With r2SCAN+rVV10, we obtain for HfSnTe3 (Pnma) a mean Bader atomic volume of hafnium of 15.0 Å³, a mean Bader atomic volume of tin of 29.5 Å³ and a mean Bader atomic volume of tellurium of 39.8 Å³.
Calculations on ordered YSe0.75S0.25 (Pm-3m) with r2SCAN yield a mean Bader atomic volume of yttrium of 16.0 Å³, a mean Bader atomic volume of selenium of 30.9 Å³ and a mean Bader atomic volume of sulfur of 28.9 Å³.
With r2SCAN, we obtain for Ba2Mg12Si7 (P-3) a mean Bader atomic volume of barium of 27.7 Å³, a mean Bader atomic volume of magnesium of 7.3 Å³ and a mean Bader atomic volume of silicon of 45.9 Å³.
With r2SCAN, we obtain for Ta3W2Mo (Cmmm) a mean Bader atomic volume of tantalum of 14.9 Å³, a mean Bader atomic volume of tungsten of 19.1 Å³ and a mean Bader atomic volume of molybdenum of 17.4 Å³.
Calculations on Tl2ZnI4 (P2_1) with r2SCAN+rVV10 yield a mean Bader atomic volume of thallium of 32.7 Å³, a mean Bader atomic volume of zinc of 15.0 Å³ and a mean Bader atomic volume of iodine of 47.7 Å³.
Calculations on Ca2Pd6Ge (R-3m) with r2SCAN yield a mean Bader atomic volume of calcium of 12.9 Å³, a mean Bader atomic volume of palladium of 20.2 Å³ and a mean Bader atomic volume of germanium of 14.5 Å³.
Calculations on Sr2Ag4ZnSn3 (P-4m2) with r2SCAN yield a mean Bader atomic volume of strontium of 20.7 Å³, a mean Bader atomic volume of silver of 24.7 Å³, a mean Bader atomic volume of zinc of 19.8 Å³ and a mean Bader atomic volume of tin of 28.4 Å³.
Calculations on Hf3V2Ga3 (P63/mcm) with r2SCAN yield a mean Bader atomic volume of hafnium of 16.8 Å³, a mean Bader atomic volume of vanadium of 12.7 Å³ and a mean Bader atomic volume of gallium of 20.8 Å³.
With r2SCAN, we obtain for BaAgIn2 (Cmcm) a mean Bader atomic volume of barium of 30.2 Å³, a mean Bader atomic volume of silver of 25.0 Å³ and a mean Bader atomic volume of indium of 31.1 Å³.
Calculations on Tl2Hg2PtBr8 (C2/m) with r2SCAN+rVV10 yield a mean Bader atomic volume of thallium of 30.6 Å³, a mean Bader atomic volume of mercury of 23.8 Å³, a mean Bader atomic volume of platinum of 21.9 Å³ and a mean Bader atomic volume of bromine of 32.5 Å³.
Calculations on TaNb2Si6 (C222) with r2SCAN yield a mean Bader atomic volume of tantalum of 14.0 Å³, a mean Bader atomic volume of niobium of 13.6 Å³ and a mean Bader atomic volume of silicon of 14.9 Å³.
Calculations on CaSc5Pt6 (Cmmm) with r2SCAN yield a mean Bader atomic volume of calcium of 11.8 Å³, a mean Bader atomic volume of scandium of 10.2 Å³ and a mean Bader atomic volume of platinum of 25.9 Å³.
With r2SCAN+rVV10, we obtain for K3AlP2 (P-1) a mean Bader atomic volume of potassium of 23.4 Å³, a mean Bader atomic volume of aluminum of 8.5 Å³ and a mean Bader atomic volume of phosphorus of 47.1 Å³.
Calculations on Ca2IrPdSn4 (Amm2) with r2SCAN yield a mean Bader atomic volume of calcium of 14.2 Å³, a mean Bader atomic volume of iridium of 26.5 Å³, a mean Bader atomic volume of palladium of 23.2 Å³ and a mean Bader atomic volume of tin of 25.8 Å³.
Calculations on Rb2AgFeF6 (Fm-3m) with r2SCAN+U yield a mean Bader atomic volume of rubidium of 24.8 Å³, a mean Bader atomic volume of silver of 18.2 Å³, a mean Bader atomic volume of iron of 7.2 Å³ and a mean Bader atomic volume of fluorine of 14.6 Å³.
With r2SCAN, we obtain for Rb3NdAc2O6 (C2/m) a mean Bader atomic volume of rubidium of 25.9 Å³, a mean Bader atomic volume of neodymium of 17.7 Å³, a mean Bader atomic volume of actinium of 22.7 Å³ and a mean Bader atomic volume of oxygen of 17.6 Å³.